Calculated properties

Q: What does r²SCAN give for O-site vacancy in 5:1 In:Ta amorphous oxide (cation atomic ratio) (remark: a learned potential made the glass; not checked against measurements; the RPA puts such levels lower in energy; single trapped electrons weren't searched, and may be lower in hybrids; at some sites another trap is over 1 eV lower)?
A: The standard deviation over sites of the +2/0 transition level, both charges at one site is 0.33 eV.